First-principles data

crystal  space group  case  method  remark  result
carborundum (SiC)  P63mc  Na occupying an interstitial site at a (6,2) double Shockley fault lying in the (0001) plane, 4H polytype, Zhdanov numbers counted towards the Si face, charge +1, relative to its lowest site in the bulk on the polar fault's lower-energy side  r2SCAN (VASP)  not checked against measurements; uncertain by about 0.01 eV from the potential step across the fault  relative defect energy ΔE at a site neighbouring 4 C, 0.3 Å from the fault mid-plane on the cation-face side 1.529 eV; site energy at 0.3 Å from the fault center toward the anion face, next to 4 Si and 6 C 1.908 eV; site energy at 2.2 Å from the fault center toward the anion face, next to 4 C 1.463 eV; site energy at 2.2 Å from the fault center toward the cation face, next to 4 Si and 6 C 1.976 eV; relative defect energy ΔE at a site neighbouring 4 C, 2.8 Å from the fault mid-plane on the cation-face side 1.595 eV; site energy at 2.8 Å from the fault center toward the anion face, next to 4 Si and 6 C 1.843 eV
germanium (Ge)  P63/mmc  substitutional indium atom occupying the germanium site at the (0001) stacking fault of type I3 (T2), charge -1, relative to its site in the bulk  HSE06 on r2SCAN geometries (VASP)  not checked against measurements  relative energy of the site with local hexagonal stacking at a distance of 1.2 Å from the middle of the fault 0.005 eV; relative energy of the site with local cubic stacking at a distance of 2.1 Å from the middle of the fault 0.030 eV
GaAs  F-43m  Al on Ga's site at the extrinsic stacking fault on (111), charge 0, relative to its site in the bulk  HSE06 on r2SCAN geometries (VASP)  not checked against measurements  relative defect energy ΔE at a cubic (k) site 1.2 Å from the fault mid-plane towards the anion-polar face -0.011 eV; relative energy of the site with local hexagonal stacking 2.0 Å from the fault midplane on the cation-face side -0.001 eV
elemental silicon (Si)  Fd-3m  H interstitial at the (111) intrinsic stacking fault, charge +1, relative to its lowest site in the bulk  PBEsol on rescaled r2SCAN geometries (VASP)  not checked against measurements  segregation energy at a site with 2 silicon neighbours, 1.6 Å from the fault centre -0.034 eV